Calculations on C2H2KN5O2 (space group P2_1/c) with r2SCAN+rVV10 yield a mean Bader basin volume (K) of 20.0 Å³, a mean Bader basin volume (C) of 8.5 Å³, a mean Bader basin volume (O) of 16.2 Å³, a mean Bader basin volume (N) of 12.4 Å³ and a mean Bader basin volume (H) of 4.8 Å³. With r2SCAN+rVV10, we obtain for Sr5P8 (space group C2/m) a bulk over shear modulus of 1.45, a longitudinal sound speed of 5.35 km/s, a transverse sound speed of 3.20 km/s, a mean sound speed of 3.55 km/s, a Debye temperature of 358 K and a minimum lattice thermal conductivity of 0.75 W/(m K). With DFT-HSE06, we obtain for dolomite-type MgSn(BO3)2 a computed least direct gap of 5.93 eV, a computed band gap with spin-orbit coupling of 5.84 eV and a computed least direct gap with spin-orbit coupling of 5.93 eV. Calculations on CsLiTlSb (space group R3m) with r2SCAN+SOC yield a r2SCAN gap with the coupling of 0.49 eV.